First-principles data

NaLiC2 (Imm2), under biaxial strain of +3% in the (010) plane, other dimensions fixed by B3LYP → computed smallest direct gap 5.328 eV
Cs2LiInCl6 (P4/mmm), +3.6% uniaxial deformation along [110], cell otherwise fixed by HSE06@PBE → computed smallest direct gap 2.473 eV
Ga3AlP4 (R3m), +4.5% shear strain between [1-100] and [11-20] by GFN1-xTB (tight binding) → energy relative to the unstrained cell 5.950 meV/atom, shear stress 1.913 GPa
MgZn7O8 (Pm), -1.5% uniaxial deformation along [001] by PET-OMAD-S+D3(BJ) (machine-learned potential) → volume 11.6 Å³/atom
SnSi2C3 (Imm2) by rev-vdW-DF2 → energy of formation 0.57 eV/atom
LiLaCdP2 (Pmmm) by PET-OMat-S (machine-learned potential) → lowest optical phonon at the zone centre (negative if imaginary) 49.55 cm⁻¹
GeBi2Te4, sheet by HSEsol (remark: doubtful) → electron affinity 4.84 eV
CoNiSi2 (Pmc21) by r2SCAN meta-GGA → density of states within about 0.2 eV of the Fermi level 0.317 states/eV per atom